Computed values

We ran r2SCAN+rVV10 on the band of the O-H stretch of OH bonded to Hf (the 2nd highest in wavenumber of 3 such; one mode per cell) at the reacting site after the step O-Hf(NEtMe)(OH)2* + H2O → O-Hf(OH)3* + HNEtMe (earlier: Hf(NEtMe)4 binds at O-H and loses NEtMe as HNEtMe, then H2O replaces the grafted group's NEtMe with OH, releasing HNEtMe (twice)) on OH-terminated α-cristobalite SiO₂(101) with 4.9 single Si-OH groups per nm² (supercell cross-section 1.6 nm²) (remark: not checked against measurements; the product may have lower forms) and found that its infrared intensity (per cell, field normal to the surface) is 0.6 km/mol.